DFT results

Within transition-state theory on rev-vdW-DF2//r2SCAN+rVV10, the reaction Ru(EtCp)2 → C14H17Ru* + H* (by C-H scission; Ru(EtCp)2 = bis(ethylcyclopentadienyl)ruthenium) at a full inhibitor layer of (dimethylamino)trimethylsilane (bound by SiMe3(NMe2) + H* → SiC3H9* + C2H7N; 2.5 per nm²) on disordered RuO2 layer on Ru(0001), with 3.8 OH per nm² (a model of ruthenium's native oxide) (1.57 nm² cell, gas at 10 Pa) (remark: not checked against measurements; a product has no bond to the surface, and might desorb; from a constrained structure, not a true saddle; its electronic state is in doubt; one patch of a glass that a learned potential made; the product can fall back, so it assumes a further step that takes 1 s; with estimated vibrations) is found to have a log10(r_net / s⁻¹) per site at 150 °C, competing reactions neglected of -33.9, a log10(r_net / s⁻¹) per site at 250 °C, competing reactions neglected of -30.2 and a log10(r_net / s⁻¹) per site at 350 °C, competing reactions neglected of -27.7. Within transition-state theory on optB88-vdW//r2SCAN+rVV10, the reaction [C4H9S]* + Hf(OtBu)4 → OtBu* + [C4H9S]Hf(OtBu)3 (Hf(OtBu)4 = tetrakis(tert-butoxo)hafnium) at a full inhibitor layer of butanethiol (bound by BuSH → C4H9S* + ½ H2; 6.1 per nm²) on pristine W(110) (in-plane cell area 1.48 nm², pressure of the gas 10 Pa) (remark: not checked against measurements; a surface atom is drawn up, over an unknown barrier; an inhibitor lifts off the surface, over an unknown barrier; from a constrained structure, not a true saddle; the final products' energy is unknown; with estimated vibrations) is found to have a log10(r_net / s⁻¹) per site at 150 °C, competing reactions neglected of -101.7, a log10(r_net / s⁻¹) per site at 250 °C, competing reactions neglected of -83.6 and a log10(r_net / s⁻¹) per site at 350 °C, competing reactions neglected of -71.4. Within transition-state theory on rev-vdW-DF2//r2SCAN+rVV10, the reaction Hf(NMe2)4 → Hf(NMe2)3* + NMe2* (Hf(NMe2)4 = tetrakis(dimethylamido)hafnium) at a full inhibitor layer of 1-octanethiol (bound by OctSH → C8H17S* + ½ H2; 5.7 per nm²), less one molecule per cell, on pristine Ru(0001) (in-plane cell area 1.57 nm², pressure of the gas 10 Pa) (remark: not checked against measurements; from a constrained structure, not a true saddle; the final products' energy is unknown; the inhibitors move aside, over an unknown barrier; the reference layer relaxed to a lower form; with estimated vibrations) is found to have a log10(r_net / s⁻¹) per site at 150 °C, competing reactions neglected of -65.8, a log10(r_net / s⁻¹) per site at 250 °C, competing reactions neglected of -54.6 and a log10(r_net / s⁻¹) per site at 350 °C, competing reactions neglected of -46.8. Within transition-state theory on r2SCAN+rVV10, the reaction C5H9O2* + H2O → tBuCOOH + OH* at a full inhibitor layer of pivalic acid (bound by tBuCOOH + OH* → C5H9O2* + H2O; 3.3 per nm²) on amorphous HfO2 with 6.7 OH/nm² (in-plane cell area 1.19 nm², pressure of the gas 10 Pa) (remark: this method missed its lab check on layers' densities and losses; a higher saddle may lie on the way; includes a rearrangement of the surface; one patch of a glass that a learned potential made) is found to have a log10(r_net / s⁻¹) per site at 150 °C, competing reactions neglected of -3.3, a log10(r_net / s⁻¹) per site at 250 °C, competing reactions neglected of -1.5, a log10(r_net / s⁻¹) per site at 350 °C, competing reactions neglected of -0.6 and a log10(r_net / s⁻¹) per site at 450 °C, competing reactions neglected of -0.3. Within transition-state theory on r2SCAN+rVV10, the reaction [C11H19O2]* + Ru(tmm)(CO)3 → [C11H19O2]Ru(tmm)(CO)2* + CO (Ru(tmm)(CO)3 = tricarbonyl(trimethylenemethane)ruthenium) at a full inhibitor layer of 2,2,6,6-tetramethyl-3,5-heptanedione (enol) (bound by Hthd → C11H19O2* + ½ H2; 1.3 per nm²) on pristine Cu(111) (in-plane cell area 1.48 nm², pressure of the gas 10 Pa) (remark: not checked against measurements; from a constrained structure, not a true saddle; with estimated vibrations) is found to have a log10(r_net / s⁻¹) per site at 150 °C, competing reactions neglected of -17.4, a log10(r_net / s⁻¹) per site at 250 °C, competing reactions neglected of -14.3 and a log10(r_net / s⁻¹) per site at 350 °C, competing reactions neglected of -12.1. Within transition-state theory on optB88-vdW//r2SCAN+rVV10, the reaction MoCl5 → MoCl4* + Cl* at a full inhibitor layer of phenylphosphonic acid (bound by PhPO3H2 → PC6H6O3* + ½ H2; 4.5 per nm²), less one molecule per cell, on TiN (100), bare (in-plane cell area 1.78 nm², pressure of the gas 10 Pa) (remark: not checked against measurements; a product has no bond to the surface, and might desorb; each molecule is taken to wait as the bound ion; from a constrained structure, not a true saddle; the adsorbed precursor is ionized, so this holds only at about one per cell; the product can fall back, so it assumes a further step that takes 1 s; the top may be a constrained point on the way into the layer; with estimated vibrations) is found to have a log10(r_net / s⁻¹) per site at 250 °C, competing reactions neglected of 1.0, a log10(r_net / s⁻¹) per site at 400 °C, competing reactions neglected of 0.3 and a log10(r_net / s⁻¹) per site at 550 °C, competing reactions neglected of -1.7. The reaction O-[C3H9Si]* + Si(NCO)4 → O-Si(NCO)3* + [C3H9Si]NCO at a full inhibitor layer of (dimethylamino)trimethylsilane (bound by SiMe3(NMe2) + H* → SiC3H9* + C2H7N; 2.8 per nm²), less one molecule per cell, on amorphous SiO2 with 4.1 OH per nm² (1.45 nm² cell, gas at 10 Pa) was studied in transition-state theory on rev-vdW-DF2//r2SCAN+rVV10 (remark: not checked against measurements; one patch of a glass that a learned potential made; the slab has a lower form; with estimated vibrations), where its log10(r_net / s⁻¹) per site at 150 °C, competing reactions neglected equals -23.4, its log10(r_net / s⁻¹) per site at 250 °C, competing reactions neglected equals -19.5 and its log10(r_net / s⁻¹) per site at 350 °C, competing reactions neglected equals -16.8. The reaction Si-H* + HfCl4 → Si-Cl* + HfHCl3 on hydrogen-terminated silicon (110) surface with one H atom on each topmost Si (in-plane cell area 1.25 nm², pressure of the gas 10 Pa) was studied in transition-state theory on rev-vdW-DF2//r2SCAN+rVV10 (remark: this method missed its lab check on sticking probabilities), where its log10(r_net / s⁻¹) per site at 150 °C, competing reactions neglected equals -12.8, its log10(r_net / s⁻¹) per site at 250 °C, competing reactions neglected equals -10.4, its log10(r_net / s⁻¹) per site at 350 °C, competing reactions neglected equals -8.8 and its log10(r_net / s⁻¹) per site at 450 °C, competing reactions neglected equals -7.6. The reaction Ru(EtCp)* + H2 → RuH(EtCp)* + H* (with that H on an atom that held the fragment) on hydroxylated monoclinic ZrO2(-111), with 4.5 bridging OH per nm², carrying the product of O-H* + Ru(EtCp)(dmpd) → O-Ru(EtCp)* + Hdmpd (in-plane cell area 1.33 nm², pressure of the gas 10 Pa) was studied in transition-state theory on HSE06-D3(BJ)//r2SCAN+rVV10 (remark: not checked against measurements; a barrierless path may exist; includes a rearrangement of the surface; the adsorbed and transition states count from slightly different forms of the surface; the product can fall back, so it assumes a further step that takes 1 s; the reference surface relaxed to a lower form; the surface rearranged as it relaxed; with estimated vibrations), where its log10(r_net / s⁻¹) per site at 150 °C, competing reactions neglected equals -0.9, its log10(r_net / s⁻¹) per site at 250 °C, competing reactions neglected equals -2.2, its log10(r_net / s⁻¹) per site at 350 °C, competing reactions neglected equals -3.5 and its log10(r_net / s⁻¹) per site at 450 °C, competing reactions neglected equals -4.4. Within transition-state theory on optB88-vdW//r2SCAN+rVV10, the reaction Mo(CO)6 → Mo(CO)6* (between the inhibitors) at a full inhibitor layer of (dimethylamino)trimethylsilane (bound by SiMe3(NMe2) → SiC5H14N* + ½ H2; 2.0 per nm²) on pristine Mo(110) (in-plane cell area 1.54 nm², pressure of the gas 10 Pa) (remark: not checked against measurements; from a constrained structure, not a true saddle; its electronic state is in doubt; other bonds change too; the inhibitors move aside, over an unknown barrier; the top may be a constrained point on the way into the layer; with estimated vibrations) is found to have a log10(r_net / s⁻¹) per site at 150 °C, competing reactions neglected of -7.0, a log10(r_net / s⁻¹) per site at 250 °C, competing reactions neglected of -6.3 and a log10(r_net / s⁻¹) per site at 350 °C, competing reactions neglected of -5.8. Within transition-state theory on HSE06-D3(BJ)//r2SCAN+rVV10, the reaction N-H* + Hf(NMe2)4 → N-Hf(NMe2)3* + HNMe2 (Hf(NMe2)4 = tetrakis(dimethylamido)hafnium) at a full inhibitor layer of (3-aminopropyl)triethoxysilane (bound by APTES → SiC9H22NO3* + H*; 1.7 per nm²) on amorphous Si3N4 with 4.3 NH2 and 4.3 NH per 100 Å² of surface (in-plane cell area 1.16 nm², pressure of the gas 10 Pa) (remark: not checked against measurements; an unconfirmed saddle; its edge-sharing tetrahedra may be unusually reactive; one patch of a glass that a learned potential made; the reference layer relaxed to a lower form; the separated products may be too high; the slab has a lower form; with estimated vibrations) is found to have a log10(r_net / s⁻¹) per site at 150 °C, competing reactions neglected of -8.0, a log10(r_net / s⁻¹) per site at 250 °C, competing reactions neglected of -8.0 and a log10(r_net / s⁻¹) per site at 350 °C, competing reactions neglected of -7.9. The reaction HfCl4 → HfCl3* + Cl* at a full inhibitor layer of aniline (bound by aniline + OH* → C6H6N* + H2O; 3.3 per nm²) on hydroxylated hexagonal La2O3(0001) slab with a surface OH concentration of 10.0 nm⁻² (in-plane cell area 1.20 nm², pressure of the gas 10 Pa) was studied in transition-state theory on r2SCAN+rVV10 (remark: not checked against measurements; a surface atom is drawn up, over an unknown barrier; from a constrained structure, not a true saddle; other bonds change too; the product can fall back, so it assumes a further step that takes 1 s; the slab has a lower form; the surface has many forms, and lower ones may exist; the top may be a constrained point on the way into the layer; with estimated vibrations), where its log10(r_net / s⁻¹) per site at 150 °C, competing reactions neglected equals -3.3, its log10(r_net / s⁻¹) per site at 250 °C, competing reactions neglected equals -4.2 and its log10(r_net / s⁻¹) per site at 350 °C, competing reactions neglected equals -5.7. The reaction [C6H5N]H* + Hf(NMe2)4 → [C6H5N]Hf(NMe2)3* + HNMe2 (Hf(NMe2)4 = tetrakis(dimethylamido)hafnium) at a full inhibitor layer of aniline (bound by aniline → C6H6N* + H*; 2.7 per nm²), less one molecule per cell, on NiSi(010) (bare, space group Pnma, shortest axis b) (in-plane cell area 1.13 nm², pressure of the gas 10 Pa) was studied in transition-state theory on rev-vdW-DF2//r2SCAN+rVV10 (remark: not checked against measurements; the slab has a lower form; with estimated vibrations), where its log10(r_net / s⁻¹) per site at 150 °C, competing reactions neglected equals -2.6, its log10(r_net / s⁻¹) per site at 250 °C, competing reactions neglected equals -3.5 and its log10(r_net / s⁻¹) per site at 350 °C, competing reactions neglected equals -4.0. The reaction C4H12NOSi* + H2O → C4H13NOSi + OH* at a full inhibitor layer of bis(dimethylamino)dimethylsilane (bound by SiMe2(NMe2)2 + H* → SiC4H12N* + C2H7N; 2.0 per nm²) on amorphous MoO3 with 4.1 OH per nm² (a model of molybdenum's native oxide) (1.46 nm² cell, gas at 10 Pa) was studied in transition-state theory on optB88-vdW//r2SCAN+rVV10 (remark: r2SCAN+rVV10 missed its lab check on layers' densities and losses; from a constrained structure, not a true saddle; one patch of a glass that a learned potential made; with estimated vibrations), where its log10(r_net / s⁻¹) per site at 150 °C, competing reactions neglected equals -4.9, its log10(r_net / s⁻¹) per site at 250 °C, competing reactions neglected equals -3.2, its log10(r_net / s⁻¹) per site at 350 °C, competing reactions neglected equals -2.1 and its log10(r_net / s⁻¹) per site at 450 °C, competing reactions neglected equals -1.3. Within transition-state theory on rev-vdW-DF2//r2SCAN+rVV10, the reaction O-[C10H23Si]* + MoO2Cl2 → O-MoOCl2(O[C10H23Si])* at a full inhibitor layer of (dimethylamino)dimethyl(octyl)silane (bound by SiMe2(nOct)(NMe2) + H* → SiC10H23* + C2H7N; 2.7 per nm²), less one molecule per cell, on amorphous Al2O3 with 7.2 OH per nm² (1.11 nm² cell, gas at 10 Pa) (remark: not checked against measurements; one patch of a glass that a learned potential made; the product can fall back, so it assumes a further step that takes 1 s; the slab has a lower form; with estimated vibrations) is found to have a log10(r_net / s⁻¹) per site at 250 °C, competing reactions neglected of -8.8, a log10(r_net / s⁻¹) per site at 400 °C, competing reactions neglected of -10.2 and a log10(r_net / s⁻¹) per site at 550 °C, competing reactions neglected of -11.1. Within transition-state theory on rev-vdW-DF2//r2SCAN+rVV10, the reaction Mo(NMe2)3* + H2 → MoH(NMe2)2* + HNMe2 on AlN(0001), with NH2 on three in four of the top Al atoms and NH3 on the rest, carrying the product of N-H* + Mo(NMe2)4 → N-Mo(NMe2)3* + HNMe2 (in-plane cell area 1.00 nm², pressure of the gas 10 Pa) (remark: not checked against measurements; its electronic state is in doubt; the polar slab has an unscreened field; the precursor's own reaction is doubtful; the reference surface relaxed to a lower form) is found to have a log10(r_net / s⁻¹) per site at 150 °C, competing reactions neglected of -11.8, a log10(r_net / s⁻¹) per site at 250 °C, competing reactions neglected of -9.1, a log10(r_net / s⁻¹) per site at 350 °C, competing reactions neglected of -7.2 and a log10(r_net / s⁻¹) per site at 450 °C, competing reactions neglected of -5.9.